Calculated properties

According to HSE06, a Zr–Zr defect pair (ZrY–ZrY) in cubic Y₂O₃ (Ia3̄, #206) (charge -1, spin 1/2, on the Y site with 6 O at a mean 2.28 Å and the Y site with 6 O at a mean 2.28 Å, about C1 symmetry, nucleus: O with 4 Y at 2.24 to 2.34 Å, 4.05 Å from the atom with the most spin) has a ¹⁷O A-tensor eigenvalue of smallest magnitude of -7.51 MHz, a ¹⁷O principal hyperfine coupling constant (middle by magnitude) of -7.63 MHz, a ¹⁷O A-tensor eigenvalue of largest magnitude of -14.3 MHz and a core contribution to the ¹⁷O Fermi contact term of 1.49 MHz. At the RPBE//rev-vdW-DF2 level, Ir(CH₂CH)(acac)* on Ir(100) (acac: acetylacetonate) (remark: the same calculation in rev-vdW-DF2 missed its lab check) shows a formation energy w.r.t. Ir(s) + CH₄(g) + H₂O(g) + H₂(g) of 8.70 eV. According to PBE0-D3(BJ) on r2SCAN+rVV10 geometries, the reaction Si-O + HCl → Si-Cl + H-O of one molecule with one Si-O bond in standard-density a-SiO₂ network prepared by the bond-switch technique (one typical bond, r = 1.62 Å, θ(Si–O–Si) = 156°, nearest neighbors of attacked Si: 4 O, of leaving O: 2 Si) (remark: barely checked against measurements; the glass is a bond-switching model; probably about 0.2 eV too low, to judge by coupled cluster on molecules; the attacked bond doesn't fully break) has a reaction barrier measured from the free molecule and the empty glass of 1.71 eV and an activation energy relative to the molecule's lowest-energy state next to the bond of 2.12 eV. According to rev-vdW-DF2, CH₂CHCHN(CH₂)CH₂(ads) → CH₂NCH₂(ads) + CH₂CHCH(ads) on NiSi₂(111) (Si termination, O precoverage 7.8 nm⁻²) (cell cross-section 1.15 nm^2) (remark: the layer has a lower arrangement that the search missed; the surface itself rearranges; counts from the reactant's rearranged layer; the search may have missed a lower arrangement of the layer; may include a further rebuilding of the surface) has a d_TS(C-N), breaking bond of 1.89 Å, a modulus of the imaginary harmonic frequency of the transition structure on a rigid slab of 379 1/cm, a net Bader charge of the adsorbate at the transition state of -2.29 e and a ZPVE correction to the forward barrier height of -0.16 eV. According to r2SCAN ΔSCF on r2SCAN+rVV10 geometries, an F atom (bonded to Si of the surface) of reacted BF3 (split into BF2 (on N and Si) and F (on Si)) on bare β-Si3N4(0001) (coverage 0.67 per nm²) (remark: its lab check passed, but had no case like this; the surface is metastable, as it has a lower form; other products may be lower) has a F 1s core ionization energy (relative to the vacuum level of the surface with no adsorbate, calibrated using one experimental peak) of 691.93 eV. At the r2SCAN on HSE06 geometries level, a Be–Si defect pair (BeB–SiB) in hexagonal BN (at the measured lattice, charge +1, spin 1/2, about C1 symmetry, nucleus: N with 3 B at 1.44 to 1.48 Å, 2.51 Å from the atom with the most spin) (remark: in a test radical the isotropic part was over 25% off the all-electron value) shows an a_iso(¹⁴N) of 2.33 MHz and a ¹⁴N anisotropic hyperfine constant b (A∥ = a + 2b) of 2.24 MHz. According to ωB97X-D3(BJ), the gas-phase protolysis W(OH)Cl5 + H2O → W(OH)2Cl4 + HCl has an entropy of the singlet transition state relative to the separated reactants at 298 K and 1 bar of -161.8 J/(mol K) and a zero-point energy of the singlet transition state relative to the separated reactants of -1.0 kJ mol⁻¹. At the HSE06 + one-dimensional multiphonon theory level, a Sc–vacancy defect pair (ScHf–VO) in ordered Hf₀.₅Zr₀.₅O₂ (Pc, #7) (at an O site coordinated by 2 Hf and 2 Zr (mean distance 2.19 Å), magnetic moment 0 μB in charge state -1 and 1 μB in charge state -2) (remark: the pair isn't bound at some charges; such values missed their lab check badly, and real capture can be far faster) shows a direct multiphonon electron capture cross-section at 300 K, charge state -1 of 5.3e-17 cm², a direct multiphonon electron capture cross-section at 150 K, charge state -1 of 1e-17 cm², a direct multiphonon electron capture cross-section at 450 K, charge state -1 of 1.2e-16 cm², an electron trapping coefficient at 300 K via direct multiphonon emission, trap charge state -1 prior to capture of 4.6e-10 cm³/s and an activation energy of the electron capture cross-section near 300 K, charge state -1 of 0.06 eV.